Computed values

| Crystal | Space group | Method | Result |
|---|---|---|---|
| monoclinic Sn4Sr4O11 | #6 | r²SCAN | bulk modulus B 131 GPa |
| tetragonal Ga2IrNi9 | #123 | r²SCAN | interband ε2 at 0.5 eV 71; interband ε2 at 0.75 eV 63; interband ε2 at 1 eV 60; interband ε2 at 1.25 eV 51; interband ε2 at 1.5 eV 41; interband ε2 at 2 eV 25 |